DFT results

Formula; Symmetry; Case; Theory; Energy above hull (E_hull) of the Na-free host framework [meV per atom]
NaCu(SO4)F; C2/c; element: Na; r2SCAN; 61